{"compound": "bare Mo(110) surface", "system": "surface Mo atom (bonded to 10 Mo, and to N and Al of the adsorbate; 0.1 Å above the adsorbate-free surface's top heavy atom; one of 3 alike) beside intact adsorbed Al(NMe2)3, adsorbed at a surface density of 0.89 × 10¹⁴ per cm²", "method": "r²SCAN on r²SCAN+rVV10 geometries", "Bader charge of Mo (ground state) [e]": 0.13, "Bader charge of Mo (with the core hole, counting its charge) [e]": -0.33, "range of the initial-state Mo 3d5/2 shifts over the like atoms (highest less lowest) [eV]": 0.14}